Calculated properties

WAl₄ in Cm, no. 8, neutral W monovacancy, W-rich growth, Wyckoff site 4b at x = 0.16, y = 0.36, z = 0.66 by r²SCAN -> defect formation enthalpy ΔHf 2.18 eV
CaGeN₂ in I4̄2d, no. 122, neutral Ge monovacancy, μ_Ge at the Ge-rich limit by r²SCAN -> defect formation enthalpy ΔHf 5.86 eV
NdRh2P2 in P4/nmm, neutral Nd vacancy, Nd-rich by r²SCAN -> defect formation enthalpy ΔHf 4.83 eV
germanium ditelluride in I4̄2d, no. 122, neutral Te monovacancy, μ_Te at the Te-rich limit by r²SCAN+rVV10 -> defect formation enthalpy ΔHf 1.15 eV
CdAl₄Sb₄S in R3m, no. 160, neutral S monovacancy, μ_S at the S-rich limit by r²SCAN+rVV10 -> defect formation enthalpy ΔHf 3.45 eV
CsMn(SCN)3 in P21/c, neutral S vacancy, site 4e at 0.48 0.62 0.84, S-rich by r²SCAN -> defect formation enthalpy ΔHf 1.06 eV
PrV₂Al₂₀ in Fd3̄m, no. 227, neutral Al monovacancy, Al-rich chemical potential, lattice site 16c, frac. coords. [0, 0, 0] by r²SCAN -> defect formation enthalpy ΔHf 0.34 eV
PbNb₃S₆ in P6₃/mcm, no. 193, neutral S monovacancy, μ_S at the S-rich limit by r²SCAN -> defect formation enthalpy ΔHf 3.57 eV
double perovskite Ba₂HoRuO₆, neutral Ba monovacancy, μ_Ba at the Ba-rich limit by r²SCAN -> defect formation enthalpy ΔHf 8.23 eV
L21 Pd₂ZrIn, neutral Zr monovacancy, μ_Zr at the Zr-rich limit by r²SCAN -> defect formation enthalpy ΔHf 2.60 eV
Ca₆Ir₂Ag in Immm, no. 71, neutral Ag monovacancy, Ag-rich growth, Wyckoff site 2b at x = 0, y = 0.5, z = 0.5 by r²SCAN -> defect formation enthalpy ΔHf 1.16 eV
B2 IrAl in Pm-3m, neutral Al vacancy, Al-rich by r²SCAN -> defect formation enthalpy ΔHf 1.48 eV
B2 ScRh, neutral Rh monovacancy, μ_Rh at the Rh-rich limit by r²SCAN -> defect formation enthalpy ΔHf 2.58 eV
ScZr₄Se₈ in R3̄m, no. 166, neutral Zr monovacancy, Zr-rich growth, Wyckoff site 3b at x = 0, y = 0, z = 0.5 by r²SCAN -> defect formation enthalpy ΔHf 2.02 eV
Ba₂NF in R3̄m, no. 166, neutral N monovacancy, μ_N at the N-rich limit by r²SCAN -> defect formation enthalpy ΔHf 2.15 eV
antimony(III) selenide in C2/m, no. 12, neutral Sb monovacancy, 4i site at (0.11, 0, 0.45), Sb-rich conditions by r²SCAN+rVV10 -> defect formation enthalpy ΔHf 1.89 eV
SrRu₂O₈ in R3̄, no. 148, neutral Sr monovacancy, μ_Sr at the Sr-rich limit by r²SCAN -> defect formation enthalpy ΔHf 7.90 eV
EuZnGe in P6₃/mmc, no. 194, neutral Zn monovacancy, μ_Zn at the Zn-rich limit by r²SCAN -> defect formation enthalpy ΔHf 1.21 eV
Fe₂BP₃O₁₂ in P6₃/m, no. 176, neutral B monovacancy, μ_B at the B-rich limit by r²SCAN+U -> defect formation enthalpy ΔHf 10.41 eV
Fe₃Al₂Si₄ in Cmcm, no. 63, neutral Si monovacancy, Si-rich chemical potential, lattice site 4c, frac. coords. [0, 0.95, 0.25] by r²SCAN -> defect formation enthalpy ΔHf 1.18 eV
Ba3Sc(CO3)F7 in Cmcm, neutral O vacancy, site 8g at 0.1 0.59 0.25, O-rich by r²SCAN -> defect formation enthalpy ΔHf 4.69 eV
Pr₃UO₆Cl₃ in P6₃/m, no. 176, neutral Pr monovacancy, μ_Pr at the Pr-rich limit by r²SCAN -> defect formation enthalpy ΔHf 12.48 eV
stannite Cu2ZnGeS4 in I-42m, neutral Zn vacancy, Zn-rich by r²SCAN -> defect formation enthalpy ΔHf 2.01 eV
calcium scandium oxide in Pnma, no. 62, neutral O monovacancy, O-rich chemical potential, lattice site 4c, frac. coords. [0.08, 0.25, 0.58] by r²SCAN -> defect formation enthalpy ΔHf 7.10 eV
Ca2B6O11 in P21/c, neutral Ca vacancy, site 4e at 0.03 0.01 0.28, Ca-rich by r²SCAN -> defect formation enthalpy ΔHf 10.88 eV
Al2SiO5 in Pnnm, neutral Si vacancy, Si-rich by r²SCAN -> defect formation enthalpy ΔHf 13.92 eV
9M-barium iridium trioxide, neutral Ir monovacancy, 4i site at (0.42, 0, 0.33), Ir-rich conditions by r²SCAN -> defect formation enthalpy ΔHf 0.41 eV
SrScSi₄N₇ in P6₃mc, no. 186, neutral Sc monovacancy, μ_Sc at the Sc-rich limit by r²SCAN -> defect formation enthalpy ΔHf 12.58 eV
CdZn3Te4 in P-43m, neutral Zn vacancy, Zn-rich by r²SCAN+rVV10 -> defect formation enthalpy ΔHf 2.54 eV
perovskite calcium hafnium sulfide, neutral Hf monovacancy, μ_Hf at the Hf-rich limit by r²SCAN -> defect formation enthalpy ΔHf 7.89 eV
GeSbTe3 in R-3, neutral Ge vacancy, Ge-rich by r²SCAN+rVV10 -> defect formation enthalpy ΔHf 0.57 eV
HfTa3C4 in Pm-3m, neutral C vacancy, site 1b at 0.5 0.5 0.5, C-rich by r²SCAN -> defect formation enthalpy ΔHf 0.58 eV